Simulation summary

rev-vdW-DF2 with HSE06 band edges predicts that silver at the zinc position in zinc-blende ZnTe (μi = μi(pure element) for every species) (remark: not checked against measurements) has a defect formation energy E^f for a mid-gap Fermi level of 0.85 eV and a thermodynamically stable charge state at EF = E_VBM + Eg/2 of -1 e.
r2SCAN meta-GGA gives a sulfur interstitial in titanium disilicide (TiSi₂) (Fddd) (lowest-energy site, S kicks out Si and occupies its site, S coordinated by 5 Ti and 4 Si, host Si displaced off-lattice) a Bader charge on S of -1.12 e and a V_Bader(S) of 18.0 Å³.
PBEsol on rescaled r2SCAN geometries gives Oᵢ migration in columbium (Nb) (Im3̄m) (remark: the same calculation in r2SCAN missed its lab check on diffusivities) a migration barrier for 3D diffusion without ZPE correction of 1.12 eV and a 3D diffusion barrier with r2SCAN zero-point correction of 1.10 eV.
r2SCAN-D4//ωB97X-D3(BJ) gives the gas-phase reaction MoCl5 + cyclo[OSiH2OSiH2OSiH2] → Mo(OSiH2OSiH2OSiH2Cl)Cl4 (second reactant: a molecular model of a siloxane ring of three Si; surface modeled: silica) (remark: not checked against measurements) an activation enthalpy at 298 K relative to the separated reactants on the doublet surface of 50.3 kJ mol⁻¹.
r2SCAN meta-GGA gives β-Ga2O3 (C2/m) with Nb on 4.17% of the Ga sites (1.6×10²¹ cm⁻³) (periodic array of neutral dopants, site beside 6 O, at the undoped r2SCAN lattice, site symmetry m, no spin-orbit coupling) (remark: not checked against measurements; dopant states pin the Fermi level, so the carrier count is an estimate) a mean energy of the third-lowest majority-spin Nb d level in the conduction band (above the valence band edge) of 4.50 eV, a bottom of the third-lowest majority-spin Nb d level in the conduction band (above the valence band edge) of 4.39 eV, a top of the third-lowest majority-spin Nb d level in the conduction band (above the valence band edge) of 4.53 eV, a filling of the third-lowest majority-spin Nb d level in the conduction band of 0.0 % and a share on Nb of the third-lowest majority-spin Nb d level in the conduction band of 75 %.
LAK on r2SCAN geometries predicts that an O atom (bonded to 3 In and 1 Zn at 2.03 to 2.23 Å) in amorphous InZnO_x (In/Zn = 1/1) (melt-quench model no. 1, without defects) (remark: such values missed their lab check; a learned potential made the glass) has a ¹⁷O QCC (C_Q) of 3.02 MHz.
r2SCAN on r2SCAN+rVV10 geometries gives a surface Si atom (bonded to 3 Co and 2 Si, and to I of the adsorbate; level with the adsorbate-free surface's top heavy atom) beside reacted HI (split into I (on Co and Si) and H (on Co)) on clean Si-Co-Si trilayer-terminated CoSi₂(111) (surface coverage 0.91 nm⁻²) (remark: other products may be lower) a Q_Bader of Si (ground state) of 0.94 e and a q_Bader(Si) with the core hole (hole charge included) of -0.11 e.
r2SCAN on r2SCAN+rVV10 geometries gives an unsupported 5-cation-layer HfO₂ (001) slab cleaved from the tetragonal P42/nmc phase (indices in the a, b, c = 3.6, 3.6, 5.2 Å setting, adsorbate-free) (remark: not checked against measurements; it may have no barrier to the lower form; only metastable) a γ_surf (mean of both faces) of 1.5 J m⁻², an energy above the bulk monoclinic (P21/c) polymorph of 617.2 meV per cation and an absolute difference in E_vac between the top and bottom surfaces of 0.01 eV.
r2SCAN+rVV10 predicts that HCl adsorbed on amorphous SiO2 with 4.1 F per nm² (coverage 0.69 per nm², intact) (remark: not checked against measurements; one small patch, and a learned potential made the glass; the surface is metastable, as it has a lower form) has an adsorption energy, defined as E(adsorbate/surface) − E(surface) − E(free adsorbate) of -0.28 eV.
LAK ΔSCF on r2SCAN geometries predicts that an In atom (with a share of the trapped electrons; neighbours O at 2.08, 2.17, 2.27 and 2.54 Å; nearest metal Ga at 2.61 Å; 1.46 Å from the defect) at an O vacancy (charge 0; the missing O was bonded to 2 In and 1 Ga; nearest metals In at 1.5 Å, Ga at 1.9 Å, Zn at 3.0 Å, In at 3.1 Å and Ga at 3.4 Å) in InGaZnO₄ in a low-density amorphous state at 4.75 g/cm³ (remark: not checked against measurements; a learned potential made the glass; includes a lasting rearrangement of the glass) has an In 3d core-level binding energy shift relative to the In average in the defect-free film of -0.24 eV.
r2SCAN+rVV10 predicts that a cluster of 6 Ti atoms on a 1L h-BN sheet (energetically preferred flat adsorption geometry) has a d_min(Ti-Ti) in the cluster of 2.31 Å, a minimum distance to surface N atoms of 2.15 Å, a Bader net charge on the supported cluster (positive = electron-deficient) of 2.48 e, a cluster net spin magnetic moment from Hirshfeld analysis of 2.0 μ_B and a cluster–support adhesion energy, E_adh (gas-phase cluster fixed in the adsorbed geometry as reference, positive for binding) of 5.27 eV.
HSE06 ΔSCF gives a Si atom (bonded to 4 N at 1.71 to 1.78 Å; 5.1 Å into the amorphous Si3N4 from the interface) in a stack of SiO2 on Si3N4 (model 2) (remark: atoms' shifts narrowly missed their lab check; one small model of the interface; the frozen core made Si's shifts 12% too large in test molecules) a Si 2p XPS peak shift towards higher binding energy from the average position inside the amorphous Si₃N₄ of -0.03 eV.
PBE0-D3(BJ)/SMD//B3LYP-D4 predicts that Si-O bond breaking by F⁻ in the water-solvated Si(CH₃)₃-OSiH₃ cluster model of a low-dielectric-constant organosilicate (explicit solvation by 3 further H2O, 1 mol dm⁻³ etchant, by an associative mechanism) (remark: this method missed its lab check) has an overall free-energy barrier ΔG‡ (25 °C, largest climb from the reactants or any earlier minimum) of 95.9 kJ mol⁻¹ and a log₁₀(k_TST/s⁻¹) per bond (25 °C, [etchant] = 1 M) of -4.0.
HSE06 hybrid DFT predicts that an indium vacancy in bixbyite indium sesquioxide (charge +2, spin 3/2, on the In site with 6 O at a mean 2.19 Å, about C2 symmetry, nucleus: In with 6 O at 2.15 to 2.24 Å, 4.79 Å from the atom with the most spin) (remark: a lower, rearranged state exists; the state is in doubt; the ground state is unsure; the isotropic part lacks core polarization) has a smallest-magnitude principal component of the indium-115 hyperfine interaction of -5.29 MHz, an intermediate-magnitude principal value of the ¹¹⁵In hyperfine tensor of -5.47 MHz and a largest-magnitude principal value of the ¹¹⁵In hyperfine tensor of -5.79 MHz.
r2SCAN meta-GGA predicts that N on O's site in amorphous In-Ga-Zn oxide (In:Ga:Zn = 4:1:1) (at an O site originally bonded to Ga at 1.98 Å, In at 2.11 Å, In at 2.23 Å, In at 2.43 Å) (remark: a learned potential made the glass; not checked against measurements, and a related check on crystals missed; one site in one model) has a reaction energy for filling the oxygen vacancy with ½N₂ (charge state +2 → -1, Fermi level at the CBM, negative if favorable) of 1.70 eV.
ωB97M-V//ωB97X-D3(BJ) predicts that the gas-phase dissociation GaF3(SMe2)⁺ (in loosely held pieces) → GaF2(SMe2) + F⁺ (remark: not checked against measurements) has a dissociation energy D_0 of 13.35 eV.
r2SCAN+rVV10 gives the reaction HfCp(NMe2)3 → Hf(C5H5)(NMe2)2* + NMe2* (HfCp(NMe2)3 = (cyclopentadienyl)tris(dimethylamido)hafnium) at a full inhibitor layer of pyrrole (bound by pyrrole → C4H4N* + ½ H2; 4.0 per nm²) on Cu(111) (clean surface) (1.48 nm² of surface per supercell) (remark: not checked against measurements; an unconfirmed saddle; the inhibitors move aside, over an unknown barrier) an apparent barrier (transition state vs. separated reactants) of 0.61 eV, a transition-state energy relative to the adsorbed state of 1.53 eV and a ΔE‡ shift of the TS level by the inhibitor (inhibited − uninhibited, best site on each) of 1.38 eV.
r2SCAN + dilute-defect thermodynamics gives a silicon vacancy in zirconium disilicide (ZrSi₂) (Cmcm) (4c silicon site, first neighbor another silicon atom 2.39 Å away) (remark: not checked against measurements) a low-temperature effective formation energy at exact stoichiometry of 1.04 eV.
r2SCAN meta-GGA predicts that interstitial boron at the (114)/[11̄0] symmetric tilt boundary in WSi₂ (C11b structure) (one solute per 0.82 nm² of boundary area) (remark: not checked against measurements) has a Rice-Wang change in work of separation per solute atom, solute at its most stable site on either fracture surface (negative if embrittling) of -1.06 eV, a solute-induced change in work of separation, with the solute at its most stable site on either fracture surface of -0.21 J m⁻² and a ΔE_seg,surf vs interstitial site in bulk WSi₂, most stable site on either fracture surface, negative if bound of -3.30 eV.
optB86b-vdW gives one layer of GaTe, isostructural with monolayer GaSe, placed on one polar layer of α-In₂Se₃ (1×1 on 1×1 cells, the polar layer strained to fit, the polar layer's dipole towards GaSe-type GaTe, which lies on its fourfold side) (remark: not checked against measurements) a conduction band edge of GaSe-type GaTe relative to the vacuum below the polar layer of -5.368 eV.
TASK predicts that a missing nitrogen atom near the interface of Al₀.₅Ga₀.₅N coherently grown on GaN(0001) (1.0-Å depth in Al₀.₅Ga₀.₅N relative to interface 1, where Al₀.₅Ga₀.₅N meets the (0001) Ga-face of GaN, 1 bonds to Al and 3 to Ga) (remark: one site in one model; shallow levels aren't counted) has a stable defect charge at EF − EV = 0, with EV that of GaN of 1 e and a stable defect charge state at EF = EC of GaN of -1 e.
rev-vdW-DF2 predicts that one W atom on free-standing monolayer 1H-NbS2 with two S vacancies, one in each face and as close as they can be (at the transition state for passing through) has an E_def of the sheet of 4.16 eV.
r2SCAN meta-GGA predicts that an In atom (bonded to 5 O; 3.79 Å from the defect) at interstitial H (charge +1; as a hydroxyl; nearest metals Zn at 2.4 Å, In at 2.5 Å, Ga at 2.5 Å, Ga at 2.5 Å and Zn at 2.6 Å) in amorphous indium gallium zinc oxide with an atomic ratio of In:Ga:Zn = 2:1:2 (remark: such values missed their lab check, which had only other elements; a learned potential made the glass) has a ¹¹⁵In quadrupolar coupling constant C_Q of 108 MHz and a quadrupole asymmetry parameter η of 0.38.
ωB97X-D3(BJ) predicts that the reactant complex of the gas-phase reaction Al(CH3CH(CH3)O)(CH3)2 + cyclo[NHSiH2NHSiH2] → Al(NHSiH2NHSiH2OCH(CH3)2)(CH3)2 (singlet; second reactant: a molecular model of a silazane ring of two Si; surface modeled: silicon nitride) (remark: a structure keeps a stray imaginary mode) has an entropy with respect to the infinitely separated reactants (298 K, 1 bar) of -197.1 J/(mol K).
r2SCAN meta-GGA predicts that Al at the (112̄4)[11̄00] symmetric tilt grain boundary in hcp Ru (replacing Ru, 1.55 solute atoms per nm²) has a smallest distance between an aluminum atom and any ruthenium atom of 2.37 Å, a q_Bader(Al solute) of 2.01 e and a segregation-induced normal expansion of the grain boundary, relative to the undecorated boundary of 0.00 Å.
r2SCAN+rVV10 gives a 4-atom In cluster on graphene (unreacted with the surface) (remark: this method missed its lab check) an energy of the heaped or upright form less the flat-lying form of 0.42 eV.
transition-state theory on optB88-vdW//r2SCAN+rVV10 predicts that the reaction [C4H10O3P]* + Ru(tmm)(CO)3 → [C4H10O3P]Ru(tmm)(CO)2* + CO (Ru(tmm)(CO)3 = tricarbonyl(trimethylenemethane)ruthenium) at a full inhibitor layer of butylphosphonic acid (bound by BuPO3H2 + OH* → PC4H10O3* + H2O; 5.6 per nm²) on Cu2O(100) with 5.6 bridging OH per nm² (a model of copper's native oxide) (1.43 nm² cell, gas at 10 Pa) (remark: not checked against measurements; from a constrained structure, not a true saddle; with estimated vibrations) has an Arrhenius activation energy for reaction from the adsorbed state (250 °C) of 6.88 eV, a log10 of the forward rate constant from the adsorbed state (s⁻¹) at 250 °C of -53.4 and a log10 of the reaction probability at 250 °C of -67.3.
HSE06 hybrid DFT predicts that the oxygen–hydrogen complex (Oᵢ–Hᵢ) in beta-trisilicon tetranitride (P6₃/m) (total magnetic moment 0 μB for q = +1 and 1 μB for q = 0) (remark: one charge is never the lowest (negative U); the carrier changes its orbital on the way; such barriers missed their lab check, and real ones can be far lower) has a classical hole capture barrier at charge 0 from the configuration coordinate diagram of 0.48 eV.
harmonic transition-state theory on rev-vdW-DF2 predicts that the reaction Ti(NH2)F* → Ti(NH2)* + F* on N/Ti-terminated TiN(100) (remark: this method missed its lab check on barriers) has a lg(k_fwd/s⁻¹) at 200 °C of -6.3, a lg(k_fwd/s⁻¹) at 300 °C of -2.7, a lg(k_fwd/s⁻¹) at 400 °C of -0.2 and a log₁₀(k_−1/s⁻¹), reverse step, per site with θ = 1 for each reacting adsorbate, T = 300 °C of 11.1.
LAK on r2SCAN geometries gives an H atom (neighbours Zn at 1.75 Å (which has 4 O), In at 2.12 Å (5 O); nearest O at 2.40 and 2.56 Å) with the most spin in its sphere at interstitial H (charge 0; as H on metal; nearest metals Zn at 1.7 Å, In at 2.1 Å, Zn at 3.0 Å, Zn at 3.3 Å and In at 3.4 Å) in amorphous InZnO_x (In/Zn = 2/1) (remark: a learned potential made the glass; the structure isn't a minimum in HSE06; this form is never the stable one in HSE06) a one-third of the trace of the ¹H hyperfine tensor of 745 MHz, a weakest principal hyperfine coupling to the hydrogen-1 nucleus of 742 MHz, a principal value of A(¹H) with the second-largest magnitude of 743 MHz and a ¹H A-tensor principal value (largest by absolute value) of 749 MHz.
ωB97X-D3(BJ) predicts that gaseous SbHBr2 (name: dibromohydridoantimony) has a zero-point energy correction of 0.242 eV.
optB88-vdW//r2SCAN+rVV10 gives the reaction RuO4 → RuO4 (which only trades O with the surface, and is left with no bond to it) on amorphous MoO₃ with 4.1 OH/nm² (model of the native oxide on Mo) (1.46 nm² of surface per supercell) (remark: not checked against measurements; a product has no bond to the surface, and might desorb; one patch of a glass that a learned potential made) a ΔE, separated reactants → adsorbed products of -0.54 eV.